First-principles data

formula & symmetry & case & method & theoretical widest gap in the density of states around E$_F$ [eV] & theoretical energy separation between the highest filled and lowest empty states [eV] \\
\hline
Cd$_7$MgTe$_8$ & #42 & neutral Va$_{\mathrm{Te}}$ (site 4 of 4), periodic cell with 32 atoms & RS-DDH & 1.722 & 1.722 \\
FrRb2Ag3As2 & R-3m & neutral Rb vacancy, 32-atom cell & TASK & 2.140 & 0.000 \\